Computed values

B4N3P [P3m1]; DFT-LDA; N(E) within ~0.2 eV of EF: 0.077 states/eV per atom
GeSb2Se2Te2 [R3m], biaxially strained by -1.6% in the (0001) plane; rev-vdW-DF2; out-of-plane strain normal to (0001): 1.855 %
SnSi3Ge4 [R3m], -1.2% biaxial strain in the (10-10) plane; DFT-LDA; volume per atom: 22.1 Å^3/atom
Na2Se [P63/mmc], on the lattice of Na2S; DFT (PBE); ⟨dNN⟩: 2.860 Å; mean Se-site bond distance (CN = 3): 2.704 Å
SnSiO4 [C2], under uniaxial strain of -2% in the [001] direction; DFT (PBE); computed lowest direct bandgap: 2.914 eV
SiO2 [Pna21], biaxially strained by +1.5% in the (001) plane; DFT (PBE); longest Si–X distance (X = first-shell neighbor): 1.627 Å; out-of-plane strain normal to (001): -0.144 %
AlInO3 [R32], biaxially strained by -2% in the (10-10) plane; DFT (PBEsol); volume per atom: 10.3 Å^3/atom
Ni; DFT (PBEsol); N(E) within ~0.2 eV of EF: 1.624 states/eV per atom; Fermi-surface average of vF: 2.903 10⁵ m/s; spin polarization P close to the Fermi level: -78.79 %; polycrystalline shear modulus in the Voigt-Reuss-Hill approximation: 109.3 GPa; Young's modulus E in the Hill approximation: 283.4 GPa; elastic stiffness constant C11: 321.6 GPa; vs measured: shear modulus 77 GPa, Young's modulus 210 GPa (fcc), C11 250 GPa (rounded values)